Calculated properties

Compound; System; Functional; Harmonic isotopic shift Δν of the doubly labelled ¹³C₂ defect relative to the ¹²C₂ defect [1/cm]; Harmonic frequency shift on substituting ³⁰Si for ²⁸Si at a neighboring site 1.76 Å from the defect C atom [1/cm]
c-Si; C-C pair (C(i)–C(i)), charge -1, C2h symmetry, local vibrational mode: the highest of 5, shared by the defect's C and C; r²SCAN; -39.8; -2.3